{"compound": "trigonal YScSe2", "space_group": "P-3m1", "system": "(10-10) facet, 9.9 Å thick film", "method": "MS-PBEl", "computed band gap [eV]": 0.0}
{"compound": "tetragonal SrMgZn", "space_group": "P4/nmm", "system": "(001) facet, 8.0 Å thick film", "method": "hybrid DFT (HSE06)", "computed band gap [eV]": 0.0}
{"compound": "hexagonal Ag5Se", "space_group": "P-62m", "system": "(10-10) facet, 8.7 Å thick film", "method": "hybrid DFT (HSE06)", "computed band gap [eV]": 0.0}
{"compound": "orthorhombic TaW2Al", "space_group": "Immm", "method": "HISS", "remark": "doubtful: it relaxed to a cell whose proportions differ from the given one's by over 8%", "computed band gap [eV]": 0.0}
{"compound": "Ni2SeS3", "space_group": "P-3m1", "system": "sheet, 2 layers", "method": "optB88-vdW", "computed band gap [eV]": 0.0}
{"compound": "Sc2RuGeSi", "space_group": "C2/m", "method": "HISS", "computed band gap [eV]": 0.0}
{"compound": "Rh2Cu5", "space_group": "C2/c", "method": "r2SCAN+D3(BJ)", "computed band gap [eV]": 0.0}
{"compound": "tetragonal Sc4Co", "space_group": "I4/m", "system": "(101) facet, 5.9 Å thick film", "method": "hybrid DFT (HSE06)", "computed band gap [eV]": 0.0}
{"compound": "monoclinic MnAg4Au4Cu2", "space_group": "Cm", "method": "HISS", "computed band gap [eV]": 0.0}
{"compound": "monoclinic CdHg4SeSTe3", "space_group": "Pm", "method": "PBE0", "computed band gap [eV]": 0.5}
{"compound": "Cu2InSe2S", "space_group": "Cc", "system": "(010) surface, 5.9 Å film", "method": "DFT (r2SCAN)", "computed band gap [eV]": 0.0}
{"compound": "cubic Mg2NiCu", "space_group": "Fm-3m", "system": "(110) facet, 8.7 Å thick film", "method": "hybrid DFT (HSE06)", "computed band gap [eV]": 0.0}